## Ga3PAsSb [#156]
DFT (PBE) results
remark: doubtful: it includes the strain energy of another functional's geometry
formation enthalpy: -0.24 eV atom⁻¹